MoMnGaN (space group P-3m1), neutral Mo-on-Mn antisite, 32-atom cell; PBEsol+DMFT; largest long-lived d-shell local moment in the paramagnetic state: 2.083 Bohr magnetons; largest unscreened (instantaneous) d-shell local moment: 2.702 Bohr magnetons
body-centered cubic V, Ti_V center, 12.5% Ti-doped; PBEsol+DMFT; largest long-lived d-shell local moment in the paramagnetic state: 0.458 Bohr magnetons; largest unscreened (instantaneous) d-shell local moment: 1.972 Bohr magnetons
tetragonal intermetallic Ta₃Mo₂Fe (space group P4/mmm, No. 123); PBEsol+DMFT; largest long-lived d-shell local moment in the paramagnetic state: 0.529 Bohr magnetons; largest unscreened (instantaneous) d-shell local moment: 1.831 Bohr magnetons; quasiparticle mass enhancement: 1.368
TaMn2Ge (space group Fm-3m), (110) surface, 4.2 Å film; PBEsol+DMFT; largest long-lived d-shell local moment in the paramagnetic state: 2.260 Bohr magnetons; largest unscreened (instantaneous) d-shell local moment: 2.858 Bohr magnetons
cesium thallium manganese chloride (Cs₂TlMnCl₆), slab cut parallel to the (110) plane, approximately 8 Å thick, indexed in the ordered unit cell, with F on the outermost Cl sites; PBEsol+DMFT; largest long-lived d-shell local moment in the paramagnetic state: 3.999 Bohr magnetons; largest unscreened (instantaneous) d-shell local moment: 4.071 Bohr magnetons
cubic intermetallic Ba₂RuIrGa₆ (space group Fm-3m, No. 225), Au_Ru center, 1-in-4 replacement; PBEsol+DMFT; largest long-lived d-shell local moment in the paramagnetic state: 0.074 Bohr magnetons; largest unscreened (instantaneous) d-shell local moment: 1.430 Bohr magnetons
tetragonal intermetallic Ti₃FeIr₂ (space group P4/mmm, No. 123); PBEsol+DMFT; largest long-lived d-shell local moment in the paramagnetic state: 0.295 Bohr magnetons; largest unscreened (instantaneous) d-shell local moment: 1.714 Bohr magnetons; quasiparticle mass enhancement: 1.194
tetragonal intermetallic YFe₄Sn₆ (space group I-42m, No. 121), (001)-oriented surface, film thickness 9.4 Å; PBEsol+DMFT; largest long-lived d-shell local moment in the paramagnetic state: 1.834 Bohr magnetons; largest unscreened (instantaneous) d-shell local moment: 2.360 Bohr magnetons
RuSn (space group Pm-3m), (110) surface, 4.5 Å film; PBEsol+DMFT; largest long-lived d-shell local moment in the paramagnetic state: 0.357 Bohr magnetons; largest unscreened (instantaneous) d-shell local moment: 1.536 Bohr magnetons; quasiparticle mass enhancement: 1.446
hexagonal manganese gallium germanide (Mn₆GaGe) (space group P-6m2, No. 187), Cr_Mn center (site 2 of 2), 1-in-18 replacement; PBEsol+DMFT; largest long-lived d-shell local moment in the paramagnetic state: 2.086 Bohr magnetons; largest unscreened (instantaneous) d-shell local moment: 2.687 Bohr magnetons
cubic cesium sodium titanium fluoride (Cs₂NaTiF₆) (space group Fm-3m, No. 225); PBEsol+DMFT; largest long-lived d-shell local moment in the paramagnetic state: 0.976 Bohr magnetons; largest unscreened (instantaneous) d-shell local moment: 1.209 Bohr magnetons
CaYRh4Sn2 (space group P-6m2); PBEsol+DMFT; largest long-lived d-shell local moment in the paramagnetic state: 0.053 Bohr magnetons; largest unscreened (instantaneous) d-shell local moment: 1.139 Bohr magnetons; quasiparticle mass enhancement: 1.085